compound  symmetry  system  theory  remark  directionally averaged hole effective mass (harmonic mean) [mₑ]
orthorhombic O6 Pb2 Sn1 Zr1  Pmm2, orthorhombic  uniaxial [100] strain of +1.5%, laterally clamped  DFT (PBE)  doubtful  1.742